r²SCAN gives a complex of a substitutional N impurity at the S site and a substitutional N impurity at the S site in tungstenite (WS2) (P6_3/mmc) (2H polytype, at the measured lattice, charge 0, Cs symmetry, local vibrational mode: the 8th highest of 8, mostly of atoms other than the defect's N and N, in a phonon gap) a squared amplitude of the normalized mass-weighted eigenvector on a W atom 2.00 Å from the defect N of 0.20, a kinetic energy fraction of the mode localized on the larger contributor of the 2 W neighbors at 2.02 Å from the defect N of 0.18, a mode KE fraction on one W at 2.02 Å from defect N (lower of 2 values) of 0.18, a kinetic energy fraction of the mode localized on the larger contributor of the 2 W neighbors at 2.01 Å from the defect N of 0.11 and a mode KE fraction on one W at 2.01 Å from defect N (lower of 2 values) of 0.11.
harmonic transition-state theory on r²SCAN+rVV10//rev-vdW-DF2 predicts that the reaction AlH3(N(CH3)3)* → AlH2(N(CH3)3)* + H* on Ru(0001) precovered with 3.1 Me-amd per nm² (1.59 nm² cell, Me-amd: N,N'-dimethylacetamidinate) (remark: the same calculation in rev-vdW-DF2 missed its lab check on clean surfaces' barriers; may be too fast, as any rise to the separated fragments isn't counted) has a log₁₀ of the forward rate constant k_f (s⁻¹) at 200 °C of 11.9, a log₁₀ of the forward rate constant k_f (s⁻¹) at 300 °C of 12.2, a log₁₀ of the forward rate constant k_f (s⁻¹) at 400 °C of 12.5 and a log10 of the probability of reaction per impinging gas molecule at 300 °C, provided the layer does not block it of 0.0.